compound, system, functional, remark, Fermi level above the conduction band edge (undoped host with as many electrons in jellium) [eV]
P42/mnm phase of SnO2 in which arsenic substitutes for 2.08% of the tin atoms (5.7×10²⁰ dopants per cm³), "neutral dopants arranged periodically, fixed undoped r2SCAN cell, without spin-orbit interaction", TASK on r2SCAN geometries, not checked against measurements, 0.829
"heavily chlorine-doped GaN (P63mc, 2.78% of the nitrogen replaced, 1.2×10²¹ dopant atoms/cm³)", "neutral dopants arranged periodically, fixed undoped r2SCAN cell, without spin-orbit interaction", TASK on r2SCAN geometries, not checked against measurements, 1.824